First-principles data

| crystal | case | method | remark | result |
|---|---|---|---|---|
| amorphous SiO₂ surface with OH at an areal density of 4.1 nm⁻² | Si atom (in H8NSi3; bonded to 2 H and N, and to O of the surface) of the adsorbed product of the step O-H* + SiH3(NSi2H6) → O-SiH2(NSi2H6)* + H2, adsorbate coverage of 0.69 per nm² | r2SCAN ΔSCF on r2SCAN+rVV10 geometries | its lab check passed, but had no case like this; one small patch, and a learned potential made the glass; the surface is metastable, as it has a lower form; the product may have lower forms | Si 2p3/2 core ionization energy (relative to the vacuum level of the surface with no adsorbate, calibrated using one experimental peak) 107.50 eV; ΔBE(Si 2p3/2) vs. the substrate peak -1.36 eV; initial-state contribution to the Si 2p3/2 core-level shift relative to the substrate peak -1.29 eV; final-state contribution to the Si 2p3/2 core-level shift relative to the substrate peak -0.07 eV |
| bare Si(100), with buckled dimers (p(2×2)) | surface Si atom (bonded to 3 Si, and to O of the adsorbate; 0.3 Å below the adsorbate-free surface's top heavy atom) beside reacted SiMe3(OH) (split into C3H9Si (on Si) and OH (on Si)), coverage 0.85 per nm² | PBEsol ΔSCF on r2SCAN+rVV10 geometries | its lab check passed, but had no case like this; other products may be lower | Si 2p3/2 core ionization energy (relative to the vacuum level of the surface with no adsorbate, calibrated using one experimental peak) 105.02 eV; ΔBE(Si 2p3/2) vs. the substrate peak 0.68 eV |